DFT results

HSE06+D3(BJ)//r²SCAN+rVV10 run on single Ni adatom on α-cristobalite SiO2(101) with 2.4 OSiMe3 and 2.4 OH per nm², adsorption only, no surface reaction (remark: the same calculation in r2SCAN+rVV10 missed its lab check; may include a change of the surface itself; an atom lies within the surface; rests on an intact structure that is metastable against reacting with the surface) finished: energy required to remove the adatom from the surface to vacuum as a free atom = 0.88 eV
r²SCAN+rVV10 run on single Nb adatom on clean Ge(100)-p(2×2) with buckled dimers, adsorption only, no surface reaction (remark: this method missed its lab check; may include a change of the surface itself) finished: energy required to remove the adatom from the surface to vacuum as a free atom = 5.71 eV
rev-vdW-DF2 run on single Bi adatom on a free monolayer of MoS2, with one top S in 16 missing, adsorption only, no surface reaction (remark: the same calculation in r2SCAN+rVV10 missed its lab check) finished: energy required to remove the adatom from the surface to vacuum as a free atom = 3.14 eV
RPBE run on Fe monomer on Co(0001), adsorption only, no surface reaction (remark: the same calculation in r2SCAN+rVV10 missed its lab check) finished: energy required to remove the adatom from the surface to vacuum as a free atom = 3.43 eV
rev-vdW-DF2 run on isolated Re adatom on the bare GaAs(110) surface, adsorption only, no surface reaction (remark: the same calculation in r2SCAN+rVV10 missed its lab check) finished: energy required to remove the adatom from the surface to vacuum as a free atom = 4.00 eV
DFT (PBEsol) run on isolated Ni adatom on the bare RuO2(110) surface, adsorption only, no surface reaction (remark: the same calculation in r2SCAN+rVV10 missed its lab check; includes a change of the slab's own moment; the slab's magnetism may be an artefact) finished: energy required to remove the adatom from the surface to vacuum as a free atom = 3.70 eV
DFT (PBEsol) run on a single Sb adatom on bare θ-TaN(0001), ending in Ta, unreacted with the surface (remark: the same calculation in r2SCAN+rVV10 missed its lab check) finished: energy required to remove the adatom from the surface to vacuum as a free atom = 5.30 eV
RPBE run on In monomer on Ag(111), adsorption only, no surface reaction (remark: the same calculation in r2SCAN+rVV10 missed its lab check) finished: energy required to remove the adatom from the surface to vacuum as a free atom = 1.71 eV
DFT (PBEsol) run on a single Nb adatom on monolayer 1T-SnS2, including any reaction with the surface (remark: the same calculation in r2SCAN+rVV10 missed its lab check; it reacts with the surface, and a lower structure may well be missing; the program warned about an electronic state) finished: energy required to remove the adatom from the surface to vacuum as a free atom = 6.86 eV
DFT (PBEsol) run on single Bi adatom on 4H-SiC(0001), with one H on each top Si atom, adsorption only, no surface reaction (remark: the same calculation in r2SCAN+rVV10 missed its lab check; rests on an intact structure that is metastable against reacting with the surface) finished: energy required to remove the adatom from the surface to vacuum as a free atom = 0.07 eV
rev-vdW-DF2 run on single Ta adatom on β-Si3N4(10-10) with 4.5 NH2 and 4.5 NH per nm², adsorption only, no surface reaction (remark: the same calculation in r2SCAN+rVV10 missed its lab check) finished: energy required to remove the adatom from the surface to vacuum as a free atom = 1.82 eV
DFT (PBEsol) run on lone Mn adatom on bare wurtzite ZnO(10-10), adsorption only, no surface reaction (remark: the same calculation in r2SCAN+rVV10 missed its lab check; the intact adatom is only metastable) finished: energy required to remove the adatom from the surface to vacuum as a free atom = 2.58 eV
HSE06+D3(BJ)//r²SCAN+rVV10 run on single adatom of Ag on a one-layer-thick MoSe2 sheet, adsorption only, no surface reaction (remark: the same calculation in r2SCAN+rVV10 missed its lab check) finished: energy required to remove the adatom from the surface to vacuum as a free atom = 0.87 eV
r²SCAN+rVV10 run on single adatom of Re on a one-layer-thick WS2 sheet, adsorption only, no surface reaction (remark: this method missed its lab check; the intact adatom is only metastable) finished: energy required to remove the adatom from the surface to vacuum as a free atom = 1.14 eV
DFT (PBEsol) run on a single Mg adatom on monolayer 1T-HfS2, unreacted with the surface (remark: the same calculation in r2SCAN+rVV10 missed its lab check) finished: energy required to remove the adatom from the surface to vacuum as a free atom = 1.75 eV
DFT (PBEsol) run on Mg monomer on Pt(111), adsorption only, no surface reaction (remark: the same calculation in r2SCAN+rVV10 missed its lab check) finished: energy required to remove the adatom from the surface to vacuum as a free atom = 3.26 eV